compound & system & theory & remark & result \\
\hline
the reaction SiHOC(CF3)(CHC(CF3)(O))* → SiOC(CF3)(CHC(CF3)(O))* + H* on Rh(111) & - & harmonic transition-state theory on rev-vdW-DF2 & this method missed its lab check on barriers & log10 of the rate constant of the forward reaction in s⁻¹ at 200 °C 11.9; log10 of the rate constant of the forward reaction in s⁻¹ at 300 °C 12.2; log10 of the rate constant of the forward reaction in s⁻¹ at 400 °C 12.3; log₁₀(k_−1/s⁻¹), reverse step, per site with θ = 1 for each reacting adsorbate, T = 300 °C 10.2 \\
reaction MoH2Cp2* → MoH2(Cp)* + (Cp)* on Si-terminated tetragonal MoSi2(112) & - & harmonic transition-state theory on optB88-vdW//rev-vdW-DF2 & the same calculation in rev-vdW-DF2 missed its lab check on barriers; DFT didn't follow the whole path & log10 of the rate constant of the forward reaction in s⁻¹ at 200 °C 1.0; log10 of the rate constant of the forward reaction in s⁻¹ at 300 °C 3.1; log10 of the rate constant of the forward reaction in s⁻¹ at 400 °C 4.6; log10 of the reactive sticking coefficient at 300 °C -2.5 \\
reaction Ni(CH3CH(CH3)NC(CH3)NC(CH3)CH3)(iPr-amd)* → Ni(iPr-amd)* + CH3CH(CH3)NC(CH3)NC(CH3)CH3* on Ni-terminated δ-Ni2Si(100) (axes b < a < c) & iPr-amd: N,N'-diisopropylacetamidinate & harmonic transition-state theory on rev-vdW-DF2 & this method missed its lab check on barriers & log10 of the rate constant of the forward reaction in s⁻¹ at 200 °C 11.1; log10 of the rate constant of the forward reaction in s⁻¹ at 300 °C 11.4; log10 of the rate constant of the forward reaction in s⁻¹ at 400 °C 11.7; log₁₀(k_−1/s⁻¹), reverse step, per site with θ = 1 for each reacting adsorbate, T = 300 °C 2.4 \\
reaction Ru(cyclo[CH2CHCHCHCHCH])(PhEt)* → Ru(PhEt)* + cyclo[CH2CHCHCHCHCH]* on Ru(0001) & PhEt: ethylbenzene & harmonic transition-state theory on rev-vdW-DF2 & this method missed its lab check on barriers; the saddle has no imaginary mode on a rigid slab; the barrier may be far too high, as the path may not begin at the reactant's lowest pose; DFT didn't follow the whole path & log10 of the rate constant of the forward reaction in s⁻¹ at 200 °C 2.0; log10 of the rate constant of the forward reaction in s⁻¹ at 300 °C 3.9; log10 of the rate constant of the forward reaction in s⁻¹ at 400 °C 5.3; log₁₀(k_−1/s⁻¹), reverse step, per site with θ = 1 for each reacting adsorbate, T = 300 °C -3.0 \\
the reaction HCl* → Cl* + H* on Si-terminated IrSi(011) (axes b < a < c) & - & harmonic transition-state theory on optB88-vdW//rev-vdW-DF2 & the same calculation in rev-vdW-DF2 missed its lab check on barriers & log10 of the rate constant of the forward reaction in s⁻¹ at 200 °C 11.8; log10 of the rate constant of the forward reaction in s⁻¹ at 300 °C 11.9; log10 of the rate constant of the forward reaction in s⁻¹ at 400 °C 11.9; log₁₀(k_−1/s⁻¹), reverse step, per site with θ = 1 for each reacting adsorbate, T = 300 °C 1.3; log10 of the reactive sticking coefficient at 300 °C -0.1 \\
H$_{2}$O(ads) → OH(ads) + H(ads) on the Ir(111) surface & - & harmonic transition-state theory on rev-vdW-DF2 & this method missed its lab check on barriers & log10 of the rate constant of the forward reaction in s⁻¹ at 200 °C 5.2; log10 of the rate constant of the forward reaction in s⁻¹ at 300 °C 6.3; log10 of the rate constant of the forward reaction in s⁻¹ at 400 °C 7.1; log₁₀(k_−1/s⁻¹), reverse step, per site with θ = 1 for each reacting adsorbate, T = 300 °C 8.6; log10 of the reactive sticking coefficient at 300 °C -4.5 \\
reaction Ta((CH3)3CN)(N(CH3)2)3(NH)* + H* → Ta((CH3)3CN)(N(CH3)2)2(NH)* + HN(CH3)2* on N-terminated ε-TaN(10-11) & - & harmonic transition-state theory on r2SCAN+rVV10//rev-vdW-DF2 & the same calculation in rev-vdW-DF2 missed its lab check on barriers; a much lower path may exist & lg(k$_{f}$/s⁻¹) at 200 °C, site-normalised, unit coverages -14.8; lg(k$_{f}$/s⁻¹) at 300 °C, site-normalised, unit coverages -9.8; lg(k$_{f}$/s⁻¹) at 400 °C, site-normalised, unit coverages -6.3; log₁₀(k_−1/s⁻¹), reverse step, per site with θ = 1 for each reacting adsorbate, T = 300 °C -14.9 \\
reaction cyclo[C(CH2CH3)(Si)CHCHCHCH]* → (EtCp)* + Si* on Si-terminated CoSi2(111) & - & harmonic transition-state theory on rev-vdW-DF2 & this method missed its lab check on barriers & log10 of the rate constant of the forward reaction in s⁻¹ at 200 °C 5.1; log10 of the rate constant of the forward reaction in s⁻¹ at 300 °C 6.5; log10 of the rate constant of the forward reaction in s⁻¹ at 400 °C 7.4; log₁₀(k_−1/s⁻¹), reverse step, per site with θ = 1 for each reacting adsorbate, T = 300 °C 6.8 \\
NH$_{2}$N(ads) → NHN(ads) + H(ads) on the Mo(110) surface & - & harmonic transition-state theory on RPBE//rev-vdW-DF2 & - & log10 of the rate constant of the forward reaction in s⁻¹ at 200 °C 4.0; log10 of the rate constant of the forward reaction in s⁻¹ at 300 °C 5.7; log10 of the rate constant of the forward reaction in s⁻¹ at 400 °C 6.8; log₁₀(k_−1/s⁻¹), reverse step, per site with θ = 1 for each reacting adsorbate, T = 300 °C -0.4 \\
elementary step Al(CH$_{3}$)Cl* → AlCl* + CH$_{3}$* on CoAl(110) with mixed Al/Co termination & - & harmonic transition-state theory on r2SCAN+rVV10//rev-vdW-DF2 & the same calculation in rev-vdW-DF2 missed its lab check on barriers; the slab's lower magnetic state isn't used & log10 of the rate constant of the forward reaction in s⁻¹ at 200 °C 8.5; log10 of the rate constant of the forward reaction in s⁻¹ at 300 °C 9.0; log10 of the rate constant of the forward reaction in s⁻¹ at 400 °C 9.3; log₁₀(k_−1/s⁻¹), reverse step, per site with θ = 1 for each reacting adsorbate, T = 300 °C 6.5 \\
CH$_{3}$N(CH$_{2}$)CHCH(CH$_{3}$)O_ads → CH$_{3}$CH(O)CHN(CH$_{2}$)CH$_{2}$_ads + H_ads on silicon-terminated NiSi$_{2}$(111) & - & harmonic transition-state theory on RPBE//rev-vdW-DF2 & the barrier may be too low, as DFT didn't follow the whole path & log10 of the rate constant of the forward reaction in s⁻¹ at 200 °C 3.5; log10 of the rate constant of the forward reaction in s⁻¹ at 300 °C 5.0; log10 of the rate constant of the forward reaction in s⁻¹ at 400 °C 6.1; log₁₀(k_−1/s⁻¹), reverse step, per site with θ = 1 for each reacting adsorbate, T = 300 °C 5.5 \\
the reaction CNH2* → CNH* + H* on Si-terminated tetragonal WSi2(112) & - & harmonic transition-state theory on rev-vdW-DF2 & this method missed its lab check on barriers; the surface itself rearranges & log10 of the rate constant of the forward reaction in s⁻¹ at 200 °C 3.7; log10 of the rate constant of the forward reaction in s⁻¹ at 300 °C 5.3; log10 of the rate constant of the forward reaction in s⁻¹ at 400 °C 6.5; log₁₀(k_−1/s⁻¹), reverse step, per site with θ = 1 for each reacting adsorbate, T = 300 °C 3.0 \\
surface reaction Al(N(CH$_{3}$)$_{2}$)3(ads) + TiBr$_{4}$(ads) → Al(N(CH$_{3}$)$_{2}$)3Br(ads) + TiBr$_{3}$(ads) on Al-terminated γ-TiAl(110) & - & harmonic transition-state theory on rev-vdW-DF2 & this method missed its lab check on barriers; the program warned about an electronic state & lg(k$_{f}$/s⁻¹) at 200 °C, site-normalised, unit coverages 2.7; lg(k$_{f}$/s⁻¹) at 300 °C, site-normalised, unit coverages 4.5; lg(k$_{f}$/s⁻¹) at 400 °C, site-normalised, unit coverages 5.8; log₁₀(k_−1/s⁻¹), reverse step, per site with θ = 1 for each reacting adsorbate, T = 300 °C 7.7 \\
SiBr$_{3}$I_ads → SiBr$_{3}$_ads + I_ads on silicon-terminated NbSi$_{2}$(10$\bar{1}$2) & - & harmonic transition-state theory on RPBE//rev-vdW-DF2 & the reactant is unbound in this method, so this means little & log10 of the rate constant of the forward reaction in s⁻¹ at 200 °C 10.8; log10 of the rate constant of the forward reaction in s⁻¹ at 300 °C 11.1; log10 of the rate constant of the forward reaction in s⁻¹ at 400 °C 11.4 \\
elementary step Ti(HBr)(NH)Br$_{3}$* → Ti(NH)Br$_{3}$* + HBr* on TiN(100) with mixed N/Ti termination & - & harmonic transition-state theory on rev-vdW-DF2 & this method missed its lab check on barriers; freeing the products takes more than this barrier; a reactant or product has no intact minimum & log10 of the rate constant of the forward reaction in s⁻¹ at 200 °C 11.2; log10 of the rate constant of the forward reaction in s⁻¹ at 300 °C 11.3; log10 of the rate constant of the forward reaction in s⁻¹ at 400 °C 11.4 \\
*CH$_{3}$NH → *CH$_{2}$NH + *H on the Al/Ni-terminated NiAl(110) facet & - & harmonic transition-state theory on RPBE//rev-vdW-DF2 & - & log10 of the rate constant of the forward reaction in s⁻¹ at 200 °C 0.8; log10 of the rate constant of the forward reaction in s⁻¹ at 300 °C 2.8; log10 of the rate constant of the forward reaction in s⁻¹ at 400 °C 4.3; log₁₀(k_−1/s⁻¹), reverse step, per site with θ = 1 for each reacting adsorbate, T = 300 °C 7.9 \\
reaction SiH2I* → SiHI* + H* on Si-terminated ZrSi2(021) (axes c < a < b) & - & harmonic transition-state theory on RPBE//rev-vdW-DF2 & - & log10 of the rate constant of the forward reaction in s⁻¹ at 200 °C 8.0; log10 of the rate constant of the forward reaction in s⁻¹ at 300 °C 8.8; log10 of the rate constant of the forward reaction in s⁻¹ at 400 °C 9.4; log₁₀(k_−1/s⁻¹), reverse step, per site with θ = 1 for each reacting adsorbate, T = 300 °C 5.4 \\
SiH$_{3}$N(CH$_{3}$)$_{2}$_ads → SiH$_{2}$N(CH$_{3}$)$_{2}$_ads + H_ads on silicon-terminated TaSi$_{2}$(10$\bar{1}$2) & - & harmonic transition-state theory on rev-vdW-DF2 & this method missed its lab check on barriers & log10 of the rate constant of the forward reaction in s⁻¹ at 200 °C 12.6; log10 of the rate constant of the forward reaction in s⁻¹ at 300 °C 12.8; log10 of the rate constant of the forward reaction in s⁻¹ at 400 °C 12.9; log₁₀(k_−1/s⁻¹), reverse step, per site with θ = 1 for each reacting adsorbate, T = 300 °C 8.4; log10 of the reactive sticking coefficient at 300 °C 0.0 \\
reaction HiPr-amd* → iPr-amd* + H* on Co/Si-terminated CoSi(100) & HiPr-amd: N,N'-diisopropylacetamidine, iPr-amd: N,N'-diisopropylacetamidinate & harmonic transition-state theory on optB88-vdW//rev-vdW-DF2 & the same calculation in rev-vdW-DF2 missed its lab check on barriers & log10 of the rate constant of the forward reaction in s⁻¹ at 200 °C 8.0; log10 of the rate constant of the forward reaction in s⁻¹ at 300 °C 9.1; log10 of the rate constant of the forward reaction in s⁻¹ at 400 °C 9.8; log₁₀(k_−1/s⁻¹), reverse step, per site with θ = 1 for each reacting adsorbate, T = 300 °C 4.3; log10 of the reactive sticking coefficient at 300 °C 0.0 \\
the reaction Ru(Me-amd)2(CO)2* → Ru(CH3NC(CH3)NCH2)(Me-amd)(CO)2* + H* on Ru/Si-terminated CsCl-type RuSi(110) & Me-amd: N,N'-dimethylacetamidinate & harmonic transition-state theory on RPBE//rev-vdW-DF2 & no saddle, and the path may rise further; the reactant is unbound in this method, so this means little & log10 of the rate constant of the forward reaction in s⁻¹ at 200 °C 5.7; log10 of the rate constant of the forward reaction in s⁻¹ at 300 °C 6.2; log10 of the rate constant of the forward reaction in s⁻¹ at 400 °C 6.6 \\
*CH$_{2}$CCCHCHC → *CHCCCHCHC + *H on the Al/Ir-terminated IrAl(110) facet & - & harmonic transition-state theory on rev-vdW-DF2 & this method missed its lab check on barriers & log10 of the rate constant of the forward reaction in s⁻¹ at 200 °C 1.7; log10 of the rate constant of the forward reaction in s⁻¹ at 300 °C 3.7; log10 of the rate constant of the forward reaction in s⁻¹ at 400 °C 5.2; log₁₀(k_−1/s⁻¹), reverse step, per site with θ = 1 for each reacting adsorbate, T = 300 °C 3.5 \\
reaction Al(C2H5)2(Cp)* → Al(C2H5)2* + (Cp)* on Al/Rh-terminated RhAl(110) & - & harmonic transition-state theory on r2SCAN+rVV10//rev-vdW-DF2 & the same calculation in rev-vdW-DF2 missed its lab check on barriers & log10 of the rate constant of the forward reaction in s⁻¹ at 200 °C 6.8; log10 of the rate constant of the forward reaction in s⁻¹ at 300 °C 8.1; log10 of the rate constant of the forward reaction in s⁻¹ at 400 °C 9.1; log₁₀(k_−1/s⁻¹), reverse step, per site with θ = 1 for each reacting adsorbate, T = 300 °C 8.0; log10 of the reactive sticking coefficient at 300 °C 0.0 \\
reaction Cu(dmap)* → Cu* + dmap* on Cu(111) & dmap: 1-dimethylamino-2-propoxide & harmonic transition-state theory on r2SCAN+rVV10//rev-vdW-DF2 & the same calculation in rev-vdW-DF2 missed its lab check on barriers & log10 of the rate constant of the forward reaction in s⁻¹ at 200 °C 6.6; log10 of the rate constant of the forward reaction in s⁻¹ at 300 °C 7.7; log10 of the rate constant of the forward reaction in s⁻¹ at 400 °C 8.5; log₁₀(k_−1/s⁻¹), reverse step, per site with θ = 1 for each reacting adsorbate, T = 300 °C 10.4 \\
dissociation of adsorbed SiHOCH(CH$_{3}$)$_{2}$ into SiOCH(CH$_{3}$)$_{2}$* and H* on Si-terminated C54 TiSi$_{2}$(111) & - & harmonic transition-state theory on optB88-vdW//rev-vdW-DF2 & the same calculation in rev-vdW-DF2 missed its lab check on barriers & log10 of the rate constant of the forward reaction in s⁻¹ at 200 °C 6.5; log10 of the rate constant of the forward reaction in s⁻¹ at 300 °C 7.6; log10 of the rate constant of the forward reaction in s⁻¹ at 400 °C 8.5; log₁₀(k_−1/s⁻¹), reverse step, per site with θ = 1 for each reacting adsorbate, T = 300 °C 9.4 \\